First-principles data

BaPdSeS (P2_1/m) was studied in MS2 (remark: doubtful: it includes the strain energy of another functional's geometry), where its energy of mixing from BaPdS2 and BaPdSe2 in the Cmcm structure equals 4.969 meV/atom.